DFT results

the splitting of surface-bound (CH3)2NNH2 into surface-bound CH3N(CH2)NH2 and H on the ruthenium (0001) surface already carrying 1.9 ethylcyclopentadienyl ligands per square nanometer (A = 1.59 nm²) was studied in rev-vdW-DF2 (remark: this method missed its lab check on clean surfaces' barriers; any barrier to entering the layer is left out), where its transition-state energy relative to the gas-phase reactant equals -0.42 eV.
Within RPBE//rev-vdW-DF2, the reaction Mo(PhEt)2* → Mo(cyclo[C(CHCH3)CHCHCHCHCH])(PhEt)* + H* on Mo(110) precovered with 4.6 H per nm² (1.75 nm² cell, PhEt: ethylbenzene) (remark: any barrier to entering the layer is left out) is found to have a transition-state energy relative to the gas-phase reactant of 0.81 eV.